[PBEsol] SnFe2BaO6 (P4/mmm): density of electronic states g(E) within roughly 0.2 eV on either side of the Fermi level = 0.431 states/eV per atom, spin polarization ratio near the Fermi energy = 1.44 %, maximum atom-resolved spin moment = 2.670 μB
[r2SCAN+rVV10] TaNbAsP (Imm2), +0.8% uniaxial strain along [010]: density of electronic states g(E) within roughly 0.2 eV on either side of the Fermi level = 0.134 states/eV per atom
[LDA] AlB2-type yttrium disilicide, lattice fixed to that of YGa2: density of electronic states g(E) within roughly 0.2 eV on either side of the Fermi level = 0.612 states/eV per atom, mean Fermi velocity ⟨vF⟩ = 6.711 10⁵ m/s
[rVV10] PtCrS4 (P2/m): density of electronic states g(E) within roughly 0.2 eV on either side of the Fermi level = 0.461 states/eV per atom, spin polarization ratio near the Fermi energy = 41.74 %, maximum atom-resolved spin moment = 2.353 μB
[PBEsol] FeCoPdCu (Pmmm): density of electronic states g(E) within roughly 0.2 eV on either side of the Fermi level = 0.814 states/eV per atom, mean Fermi velocity ⟨vF⟩ = 3.007 10⁵ m/s, spin polarization ratio near the Fermi energy = -64.46 %, maximum atom-resolved spin moment = 2.885 μB
[vdW-DF-cx] Nb2PbBaO6 (Fm-3m): density of electronic states g(E) within roughly 0.2 eV on either side of the Fermi level = 0.321 states/eV per atom, modulus of rigidity (Hill average) = 73.73 GPa, polycrystalline Young's modulus (Hill) = 195.6 GPa, elastic stiffness c11 = 348.6 GPa, elastic stiffness c12 = 107.1 GPa, elastic stiffness c44 = 52.39 GPa
[PBE] orthorhombic nickel monosilicide (Pnma), +2.4% biaxial strain parallel to (001): density of electronic states g(E) within roughly 0.2 eV on either side of the Fermi level = 0.261 states/eV per atom, total energy per atom referenced to zero strain = 11.13 meV atom⁻¹, mean biaxial stress (tension positive) = 6.013 GPa
[TPSS] MoTaSe2Te2 (P3m1), +1.6% biaxial strain parallel to (0001): density of electronic states g(E) within roughly 0.2 eV on either side of the Fermi level = 0.516 states/eV per atom
[r2SCAN] FeV (Pm-3m), -1.5% biaxial strain parallel to (001) (remark: doubtful): density of electronic states g(E) within roughly 0.2 eV on either side of the Fermi level = 0.891 states/eV per atom, mean Fermi velocity ⟨vF⟩ = 3.675 10⁵ m/s, spin polarization ratio near the Fermi energy = 25.10 %, maximum atom-resolved spin moment = 2.316 μB, total energy per atom referenced to zero strain = 4.259 meV atom⁻¹, mean biaxial stress (tension positive) = -3.486 GPa; vs experiment: unstrained FeV (Pm-3m): ordered moment 0.9 μB (for Fe, ordered alloy, sublattice average, slight atomic disorder, neutron diffraction)
[PBEsol] PtCo4Ge (P-6m2): density of electronic states g(E) within roughly 0.2 eV on either side of the Fermi level = 1.170 states/eV per atom, spin polarization ratio near the Fermi energy = -51.77 %, maximum atom-resolved spin moment = 1.582 μB
[r2SCAN] Bi2Zn3 (Pn-3m), pressure: 1.5 GPa (remark: doubtful): density of electronic states g(E) within roughly 0.2 eV on either side of the Fermi level = 0.250 states/eV per atom
[PBEsol] NiSe (nickel selenide) (Fm-3m), +0.5% biaxial strain parallel to (001): density of electronic states g(E) within roughly 0.2 eV on either side of the Fermi level = 0.729 states/eV per atom, mean Fermi velocity ⟨vF⟩ = 7.026 10⁵ m/s, total energy per atom referenced to zero strain = 0.577 meV atom⁻¹, mean biaxial stress (tension positive) = 1.393 GPa
[LAK] MoHf5C4 (P-3m1), pressure: 8 GPa: density of electronic states g(E) within roughly 0.2 eV on either side of the Fermi level = 0.327 states/eV per atom
[LDA] NiSi2 (nickel disilicide) (Fm-3m), +2.4% biaxial strain parallel to (001): density of electronic states g(E) within roughly 0.2 eV on either side of the Fermi level = 0.290 states/eV per atom, mean Fermi velocity ⟨vF⟩ = 6.727 10⁵ m/s, total energy per atom referenced to zero strain = 6.808 meV atom⁻¹, mean biaxial stress (tension positive) = 3.806 GPa
[PBEsol] CoIrSi4 (P4/mmm): density of electronic states g(E) within roughly 0.2 eV on either side of the Fermi level = 0.333 states/eV per atom
[PBE] VHfN2 (P-6m2), lattice fixed to that of HfTaN2: density of electronic states g(E) within roughly 0.2 eV on either side of the Fermi level = 0.478 states/eV per atom, mean Fermi velocity ⟨vF⟩ = 2.904 10⁵ m/s